Calculated properties

amorphous C70H30 at 2.425 g/cm³ was studied in r2SCAN+rVV10 (remark: a learned potential made the glass), where its modulus of elasticity in tension equals 358 GPa, its mean coordination number (MCN) equals 3.50, its average bond length equals 1.492 Å, its formation energy equals 0.307 eV per atom and its hydrostatic pressure P equals 15 GPa. Within r2SCAN+rVV10, a-Si$_{16}$C$_{26}$O$_{10}$H$_{48}$ (at.%, 2.254 g/cc) (remark: a learned potential made the glass) is found to have a modulus of elasticity in tension of 118 GPa, an average bond length of 1.730 Å, a formation energy of -0.430 eV per atom and a hydrostatic pressure P of 14 GPa. a-B$_{25}$C$_{65}$N$_{10}$ (at.%, 2.968 g/cc) was studied in r2SCAN+rVV10 (remark: a learned potential made the glass), where its modulus of elasticity in tension equals 532 GPa, its mean coordination number (MCN) equals 3.65, its average bond length equals 1.537 Å, its formation energy equals 0.296 eV per atom and its hydrostatic pressure P equals 14 GPa. a-C$_{0.5}$H$_{0.5}$ (1.605 g/cc) was studied in r2SCAN+rVV10 (remark: a learned potential made the glass), where its modulus of elasticity in tension equals 72.9 GPa, its mean coordination number (MCN) equals 3.45, its average bond length equals 1.480 Å, its formation energy equals 0.0573 eV per atom and its hydrostatic pressure P equals 4.8 GPa. a-C (3.464 g/cc) was studied in r2SCAN+rVV10 (remark: a learned potential made the glass), where its modulus of elasticity in tension equals 1010 GPa, its mean coordination number (MCN) equals 3.95, its average bond length equals 1.528 Å, its formation energy equals 0.580 eV per atom and its hydrostatic pressure P equals 19 GPa.